r2SCAN meta-GGA gives HfNi3Si4 (Pm) (-1.5% biaxial strain in the (010) plane) a computed band-gap energy of 0.0 eV.
DFT (PBEsol) gives ordered Ni4Zn2.5Hg0.5Ge (Cmmm) (+0.8% (001) biaxial strain) an electronic density of states near the Fermi level (within about 0.4 eV) of 0.495 states/eV per atom, a ΔE vs. the undeformed cell of 0.204 meV atom⁻¹ and an avg. in-plane stress (+ = tension) of 0.751 GPa.
HSE12s gives Rb2CuNiCl6 (P-3m1) a maximum local spin moment of 1.726 μ_B.
HSE06+D3 predicts that AlSeCl (Pmmn) (at 1 GPa) has a computed E_g^dir of 2.276 eV.